Calculated properties

[HSE06 on r2SCAN geometries] InGaZnO4 quenched into the amorphous state at 3 K ps⁻¹, O atom (bonded to 1 In, 2 Ga and 1 Zn; 2.74 Å from the defect) at interstitial H (charge +1; as a hydroxyl; nearest metals Ga at 2.5 Å, Ga at 2.5 Å, In at 2.7 Å, In at 2.7 Å and In at 3.0 Å) (remark: such values missed their lab check; a learned potential made the glass): quadrupole coupling C_Q of ¹⁷O = 1.58 MHz
[PBEsol on HSE06 geometries] amorphous HfO2 on amorphous In3GaZn2O8, mean line of the regular Hf atoms inside the amorphous HfO2 in a stack (remark: one small model of the interface; the frozen core made Hf's shifts 21% too large in test molecules): standard deviation over atoms of the initial-state Hf 4f shift = 0.27 eV
[r2SCAN+rVV10//rev-vdW-DF2] HfNCl adsorbed on Hf/N-terminated HfN(100) (remark: the same calculation in rev-vdW-DF2 missed its lab check): formation energy (against Hf(s), HCl(g), NH3(g) and H2(g)) = -2.86 eV
[r2SCAN] fluorine substituting for oxygen in amorphous indium gallium oxide with In:Ga = 2:1, mean over sites, Fermi level at the conduction band minimum, against ½F2 and ½O2 (remark: a learned potential made the glass; not checked against measurements; some of its traps are shallow in r2SCAN, and may ionise in a larger cell): formation energy (charge -1) = 1.41 eV
[B2GP-PLYP-D3(BJ)//ωB97X-D3(BJ)] gas-phase dissociative ionization e⁻ + AlMe3(NMe3) → AlMe3 + NMe3⁺ + 2 e⁻ (remark: not checked against measurements): thermochemical threshold energy at 0 K = 8.90 eV
[HISS] substitutional F at the O site in a-InGaZnO with In:Ga:Zn = 10:1:1, at an O site originally bonded to Ga at 1.84 Å, In at 2.04 Å, In at 2.14 Å (remark: a learned potential made the glass; not checked against measurements; one site in one model; includes a lasting rearrangement of the glass): transition level below conduction band (+1/-1) = -0.52 eV
[rev-vdW-DF2//r2SCAN+rVV10] otherwise clean Si(001)-(2×1) with rebonded SB step edges, reaction SiH2Cl* → SiHCl* + H* (decomposition of an adsorbed fragment; the group's H moves to a surface Si atom that is two bonds from its site, and its Si atom bonds to a surface Si atom that is bonded to its site) at two neighbouring rebonded atoms at a step's foot (Si-SiH2Cl and Si-Cl), 4.73 nm² cell (remark: r2SCAN+rVV10 missed its lab check on barriers; a bare dimer is flat rather than buckled in some state; its electronic state is in doubt; the steps were kept buckled, though a level form with spins is lower in some methods): activation barrier = 0.66 eV, reverse barrier = 1.22 eV, overall barrier (largest rise from any state to a later one) = 0.66 eV
[scalar-relativistic CCSD(T)] pair of neutral Al and As atoms in vacuum, lowest electronic state found, relative to the separate atoms (remark: not checked against measurements): interaction energy (0.5 Å apart) = 863.3 eV, interaction energy (0.6 Å apart) = 501.2 eV, interaction energy (0.7 Å apart) = 288.4 eV, interaction energy (0.8 Å apart) = 170.9 eV, interaction energy (0.9 Å apart) = 106.1 eV, interaction energy (1 Å apart) = 68.71 eV
[r2SCAN+rVV10] Cu(111) (clean surface), reaction Hf(OtBu)4 → C16H35HfO4* + H* (by C-H scission; Hf(OtBu)4 = tetrakis(tert-butoxo)hafnium) at a full inhibitor layer of pyridine (bound by pyridine → C5H4N* + ½ H2; 4.7 per nm²), 1.48 nm² cell (remark: the inhibitors move aside, over an unknown barrier): reacting C-H distance at the transition state = 1.90 Å, reacting H-Cu distance at the transition state = 1.59 Å, reacting C-Cu distance at the transition state = 2.22 Å
[PBEsol ΔSCF on r2SCAN+rVV10 geometries] clean (100) facet of the cubic polymorph of TaN (distorted structure), surface Ta atom (bonded to 5 N, and to S of the adsorbate; 0.6 Å below the adsorbate-free surface's top heavy atom) beside intact adsorbed EtSH, coverage 0.65 per nm² (remark: its lab check passed, but had no case like this; the thin slab distorts; the surface is metastable, as it has a lower form; the slab is probably too thin, so it may be 0.4 eV off; its calibration, in a metal, may not carry over): core-level Ta 4f7/2 binding energy (from the Fermi level, calibrated to one measured line) = 23.72 eV
[r2SCAN+rVV10] α-cristobalite SiO2(101) with 4.9 single silanols per nm², reaction O-GaEt2* + H2O + H2O → O-GaEt(OH)* + C2H6 + H2O (co-reactant's ligand exchange; following O-H* + GaEt3 → O-GaEt2* + C2H6; the grafted Ga is bonded to one O and one OH of the surface), 1.63 nm² cell (remark: not checked against measurements): co-adsorption energy of both molecules before reaction (negative if bound) = -1.53 eV, reaction energy (from the separated reactants to the separated products) = -0.69 eV, reaction energy (from the separated reactants to the separated products, at the best site found) = -1.19 eV, reaction energy (from the separated reactants to the adsorbed products, before desorption) = -1.17 eV, desorption energy of both gaseous products = 0.48 eV
[r2SCAN+rVV10] wurtzite AlN alloyed with Mg and Sn at 25% and 25% of the cation sites, respectively, stress-free, one quasi-random Al24Mg12Sn12N48 cell (remark: this method missed its lab check): optical permittivity perpendicular to c = 5.00, optical permittivity along c = 5.24
[r2SCAN] wurtzite GaN with B on 8.33% of the cation sites, (0001) film at -2% biaxial strain, one quasi-random Ga44B4N48 cell, single domain (remark: not checked against measurements): piezoelectric constant e33 = 0.14 C/m², piezoelectric constant e31 = -0.57 C/m², piezoelectric constant e15 = -0.36 C/m², piezoelectric constant e31,f of a clamped film = -0.60 C/m²
[HSE06] regular Hf atom (as a self-trapping site) near the interface of amorphous HfO2 on amorphous SiO2, 1.7 Å into the amorphous HfO2 from interface 1, at a site bonded to 6 O (remark: one site in one model): net spin moment (charge state -2) = 0.00 μB
[HSE06] 3C-SiC, Fe replacing Si, in its lowest form at each charge (remark: not checked against measurements): isotropic principal value of the elastic dipole (positive if it expands the crystal) (charge -1, Fermi level at the valence band top) = 6.8 eV
[HSE06] bixbyite In2O3 [Ia-3], Li replacing In, on the In site with 6 O neighbours at a mean 2.19 Å, net spin 1 μB at charge +1 and 0 μB at charge 0 (remark: the same atoms are lower as another defect; the carrier changes its orbital on the way; the host also self-traps holes; from an extrapolated curve; such barriers missed their lab check, and real ones can be far lower): classical capture barrier from the configuration-coordinate curves (hole capture at charge 0) = 0.04 eV